Simulation summary

orthorhombic Ag2 Ba1 Se4 Sn1 [I222] | r2SCAN+rVV10 and r2SCAN | mean longitudinal optical phonon energy 16 meV
tetragonal Ag2 O12 Sr1 V4 [P4/nbm] | r2SCAN | mean longitudinal optical phonon energy 49 meV
antifluorite Li2Se [Fm-3m] | r2SCAN | mean longitudinal optical phonon energy 48 meV
defect chalcopyrite CdIn₂Se₄ | r2SCAN+rVV10 and r2SCAN | mean longitudinal optical phonon energy 24 meV
O1-NiO₂ | r2SCAN+U+rVV10 and r2SCAN+U | mean longitudinal optical phonon energy 85 meV
Nd2O3 [P-3m1] | r2SCAN | mean longitudinal optical phonon energy 63 meV
tetragonal Ag2 Cd1 Ge1 S4 [I-42m] | r2SCAN | mean longitudinal optical phonon energy 31 meV
orthorhombic Cu1 S2 Sc1 Se1 Sr1 [Cmcm] | r2SCAN | mean longitudinal optical phonon energy 31 meV
tetragonal Ga1 O6 Sr2 Ta1 [I4/m] | r2SCAN | mean longitudinal optical phonon energy 72 meV
rhombohedral CsGeBr3 [R3m] | r2SCAN+rVV10 and r2SCAN | mean longitudinal optical phonon energy 20 meV
orthorhombic Co2 Nb1 Sb2 Sc1 [Pmn2₁] | r2SCAN | mean longitudinal optical phonon energy 37 meV
Ag6Mo2O7ClF3 [P3m1] | r2SCAN | mean longitudinal optical phonon energy 32 meV